Computed values

Compound  Space group  Functional  Remark  Result  observed
Bi2CrS4  P-1  r²SCAN+rVV10  -  largest atom-resolved magnetic moment 2.66 μ_B; μ_0M_s 0.00 T; spin polarization ratio at the Fermi energy (absolute value) 0.00 %; energy advantage of parallel spin alignment over the best alternative arrangement -21 meV per magnetic atom  -
CrNiSi2  P21  r2SCAN  the magnetic order is undecided  largest atom-resolved magnetic moment 0.89 μ_B; μ_0M_s 0.23 T; spin polarization ratio at the Fermi energy (absolute value) 30 %; energy advantage of parallel spin alignment over the best alternative arrangement 2 meV per magnetic atom  -
LiFe₆P₄  P-6m2  r2SCAN  the magnetic order is undecided  largest atom-resolved magnetic moment 2.56 μ_B; μ_0M_s 0.60 T; spin polarization ratio at the Fermi energy (absolute value) 35 %; energy advantage of parallel spin alignment over the best alternative arrangement -29 meV per magnetic atom  -
V₁₂Fe₅B₂  P4/mbm  r2SCAN  the magnetic order is undecided  largest atom-resolved magnetic moment 2.55 μ_B; μ_0M_s 0.29 T; spin polarization ratio at the Fermi energy (absolute value) 4 %  -
Mn₂Sc₂S₅  C2/m  r²SCAN+rVV10  -  largest atom-resolved magnetic moment 4.27 μ_B; μ_0M_s 0.00 T; energy advantage of parallel spin alignment over the best alternative arrangement -50 meV per magnetic atom  -
Tc3Sn  Pmmn  r2SCAN  the magnetic order is undecided  largest atom-resolved magnetic moment 0.41 μ_B; μ_0M_s 0.00 T; spin polarization ratio at the Fermi energy (absolute value) 0.00 %; energy advantage of parallel spin alignment over the best alternative arrangement -0.4 meV per magnetic atom  -
CaMn₄C₃  P4/mmm  PBEsol  -  largest atom-resolved magnetic moment 0.57 μ_B; μ_0M_s 0.00 T; spin polarization ratio at the Fermi energy (absolute value) 0.00 %; energy advantage of parallel spin alignment over the best alternative arrangement -40 meV per magnetic atom  -
rhombohedral bismuth iron oxide  R3c  r²SCAN+U  -  largest atom-resolved magnetic moment 3.90 μ_B; μ_0M_s 0.00 T; energy advantage of parallel spin alignment over the best alternative arrangement -210 meV per magnetic atom  ordered moment = 3.7 μB (perovskite, for Fe, neutron diffraction); BiFeO3 (rhombohedral, R3c): saturation magnetisation = 0.00616 T (film, weak ferromagnetism, from M-H loop)
Fe2CoPt  P4/mmm  r2SCAN  -  largest atom-resolved magnetic moment 3.19 μ_B; μ_0M_s 0.00 T; spin polarization ratio at the Fermi energy (absolute value) 0.00 %; energy advantage of parallel spin alignment over the best alternative arrangement -4 meV per magnetic atom  -
Pr₂PtGeRu₂O₁₂  P312  r²SCAN+rVV10  4f moments left out  largest atom-resolved magnetic moment 1.57 μ_B; μ_0M_s 0.00 T; energy advantage of parallel spin alignment over the best alternative arrangement -15 meV per magnetic atom  -
HoCr₂Si₂  I4/mmm  r2SCAN  4f moments left out  largest atom-resolved magnetic moment 2.83 μ_B; μ_0M_s 0.00 T; spin polarization ratio at the Fermi energy (absolute value) 0.00 %; energy advantage of parallel spin alignment over the best alternative arrangement -341.9 meV per magnetic atom  -
Cu₃Si₂O₇  P-3m1  r²SCAN+U  -  largest atom-resolved magnetic moment 0.67 μ_B; μ_0M_s 0.00 T; energy advantage of parallel spin alignment over the best alternative arrangement -5.1 meV per magnetic atom  -
VO2  Pmn21  r²SCAN+U  -  largest atom-resolved magnetic moment 0.82 μ_B; μ_0M_s 0.39 T; energy advantage of parallel spin alignment over the best alternative arrangement 3.7 meV per magnetic atom  -
BaFe₂GeSe₆  P42₁2  r2SCAN  -  largest atom-resolved magnetic moment 3.49 μ_B; μ_0M_s 0.00 T; energy advantage of parallel spin alignment over the best alternative arrangement -455 meV per magnetic atom  -
Co₄Rh₇Zn₂Ga₆Ge  P4/mmm  r2SCAN  the magnetic order is undecided  largest atom-resolved magnetic moment 1.89 μ_B; μ_0M_s 0.31 T; spin polarization ratio at the Fermi energy (absolute value) 32 %; energy advantage of parallel spin alignment over the best alternative arrangement 0.0 meV per magnetic atom  -
MnFe₂IrO₆  R3  r²SCAN+U  -  largest atom-resolved magnetic moment 3.88 μ_B; energy advantage of parallel spin alignment over the best alternative arrangement -134 meV per magnetic atom  -